DFT results

m-hafnium(IV) oxide, Hf-site In adjacent to O-site S, charge 0, spin 1/2, on the O site with 3 Hf at a mean 2.08 Å, about C1 symmetry, nucleus: Hf with 6 O at 2.07 to 2.19 Å and 1 S at 2.46 Å, 2.46 Å from the atom with the most spin; r2SCAN on HSE06 geometries (remark: this charge is never the stable one; the isotropic part lacks core polarization); isotropic ¹⁷⁷Hf hyperfine coupling a: -15.3 MHz; axial ¹⁷⁷Hf hyperfine coupling b (A∥ = a + 2b): -0.74 MHz
HfSiO4 (space group I41/amd), N on O's site next to Si on Hf's site, charge 0, spin 1/2, about Cs symmetry, nucleus: Hf with 7 O at 2.11 to 2.25 Å and 1 N at 2.41 Å, 2.41 Å from the atom with the most spin; HSE06 (remark: the isotropic part lacks core polarization); isotropic ¹⁷⁷Hf hyperfine coupling a: -13.1 MHz; axial ¹⁷⁷Hf hyperfine coupling b (A∥ = a + 2b): -0.66 MHz
HfZrO4 (space group Pc), Al on Zr's site next to Si on Hf's site, polar orthorhombic phase, Hf and Zr in alternate (001) planes, charge 0, spin 1/2, about C1 symmetry, nucleus: Hf with 7 O at 2.09 to 2.25 Å, 3.66 Å from the atom with the most spin; HSE06 (remark: a lower, rearranged state exists; the isotropic part lacks core polarization); isotropic ¹⁷⁷Hf hyperfine coupling a: -7.25 MHz; axial ¹⁷⁷Hf hyperfine coupling b (A∥ = a + 2b): 0.23 MHz